Simulation summary

* α-cristobalite SiO2(101) with 4.9 single silanols per nm², Si atom (in C3H9NSi; bonded to N and C, and to O of the surface) of the adsorbed product of the step O-SiMe2(NMe2)* + H → O-SiMe(NMe2)* + CH4 (earlier: SiMe2(NMe2)2 binds at O-H and loses NMe2 as HNMe2), coverage 0.61 per nm²: PBEsol ΔSCF on r²SCAN+rVV10 geometries (remark: not checked against measurements; the product may have lower forms) Si 2p3/2 XPS peak shift in binding energy, referenced to the Si site bonded to 2 N and 2 C in SiMe2(NMe2)2 gas 1.03 eV